Calculated properties

rhombohedral KZnRhSe₃ [R3m]
functional: HSE06
calculated direct band gap: 2.17 eV
calculated Eg (with SOC): 1.85 eV
volumetric mass density: 5.39 g/cm³
energy relative to competing phases: 14 meV per atom